First-principles data

With r2SCAN, we obtain for Pd3PtB2 in Pm, monoclinic a CIELAB lightness of 72, a CIELAB a* (+ red, − green) of 2, a color parameter b* of 0.00 and a chroma C* of 2. Calculations on Sr2RhCu3Sb4 in P-4m2, tetragonal with r2SCAN yield a CIELAB lightness of 71, a CIELAB a* (+ red, − green) of 7, a color parameter b* of 1 and a chroma C* of 7.